{"formula": "CHC(CH)O/Ru(10-15) adsorption system", "xc": "rev-vdW-DF2", "remark": "this method missed its lab check", "formation energy (gas-phase references: CH4, H2O, H2) [eV]": 2.72}